gallium substituting for hafnium near the interface of amorphous HfO2 on amorphous InGa3Zn2O8, 5.8 Å into the amorphous HfO2 from interface 2, at a site bonded to 7 O; DFT (r2SCAN) (remark: one site in one model; includes a wider rearrangement of the stack; involves a charge at which the stack's own anions bond to each other; the same calculation in HSE06 missed its lab check); effective correlation energy U_eff at charge state 0: -1.12 eV
interstitial H in the SiO2/Si(001) interface region, 0.5 Å into the Si from interface 1, bonded to 2 Si at charge +1, bonded to 1 Si at charge -1; DFT (r2SCAN) (remark: one site in one model; its depth differs with its charge; the same calculation in HSE06 missed its lab check); effective correlation energy U_eff at charge state 0: 0.16 eV
interstitial H near the Al2SiO5/GaN(0001) interface, 2.8 Å into the amorphous Al2SiO5 from interface 2, the N face, (000-1), of GaN against Al2SiO5, bonded to 1 O at charge +1, bonded to 1 Al at charge -1; TASK (remark: one site in one model; its depth differs with its charge; the same calculation in HSE06 missed its lab check); effective correlation energy U_eff at charge state 0: -3.88 eV
O vacancy near the interface of Hf0.5Zr0.5O2/SiO2 on the (001) surface of Si, 2.7 Å into the amorphous Hf0.5Zr0.5O2 from interface 2, the first interface of SiO2 with Hf0.5Zr0.5O2, at a site bonded to 1 Hf + 2 Zr; TASK (remark: one site in one model; includes a wider rearrangement of the stack; not converged with the cell's size; a lower structure may be missing; the same calculation in HSE06 missed its lab check); effective correlation energy U_eff at charge state +1: -0.55 eV
Ga vacancy near the GaN(0001)/HfO2 interface, 1.6 Å into the GaN from interface 2, the N face, (000-1), of GaN against HfO2, at a site bonded to 4 N; TASK (remark: one site in one model; includes a wider rearrangement of the stack; not converged with the cell's size; the same calculation in HSE06 missed its lab check); effective correlation energy U_eff at charge state +2: 0.66 eV; effective correlation energy U_eff at charge state +1: 0.39 eV; effective correlation energy U_eff at charge state 0: 0.36 eV; effective correlation energy U_eff at charge state -1: 0.67 eV; effective correlation energy U_eff at charge state -2: -1.56 eV
interstitial O2 in a-InGaZnO with In:Ga:Zn = 1:3:2, mean over sites beside voids; hybrid DFT (HSE06) (remark: a learned potential made the glass; not checked against measurements, and a related check on crystals missed); effective electron correlation energy (U): 0.14 eV
interstitial O2 molecule in a-GaZnO with Ga:Zn = 1:2, at a site beside a void where it rests at charge 0 as a triplet O2 molecule, with O bonded to no metal, and O bonded to Zn at 2.49 Å; hybrid DFT (HSE06) (remark: a learned potential made the glass; not checked against measurements, and a related check on crystals missed; one site in one model); effective electron correlation energy (U): 0.10 eV
interstitial O near the interface of HfSiO4 on Si(001), 0.8 Å into the Si from interface 2, the lower (001) face of Si against HfSiO4, bonded to 2 Si at charge 0, bonded to 1 Hf + 1 Si at charge -2; TASK (remark: one site in one model; includes a wider rearrangement of the stack; the defect moves or rebonds away from this site; its depth differs with its charge; the same calculation in HSE06 missed its lab check); effective correlation energy U_eff at charge state -1: -2.54 eV